Al3C4Hf2 (P63/mmc, no. 194), element: Al | DFT-r2SCAN | mean Al 2p3/2 core-level shift due to screening 0.91 eV
AlU (Cmcm, no. 63), element: Al | DFT-r2SCAN | mean Al 2p3/2 core-level shift due to screening 0.06 eV
cubic Laves phase Al2Gd | DFT-r2SCAN | mean Al 2p3/2 core-level shift due to screening 0.08 eV